{"compound": "MnP-type tungsten phosphide", "space_group": "Pnma, #62", "system": "uniaxial [100] strain of +2%, laterally clamped", "method": "HSE06", "density of states within about 0.2 eV of the Fermi energy [states/eV per atom]": 0.296}
{"compound": "A15 Mo₃Sn", "space_group": "Pm3̄n, #223", "system": "+1.6% (110) biaxial strain", "method": "r2SCAN", "density of states within about 0.2 eV of the Fermi energy [states/eV per atom]": 0.578, "strain energy per atom [meV per atom]": 10.17, "average in-plane stress (tensile positive) [GPa]": 6.030}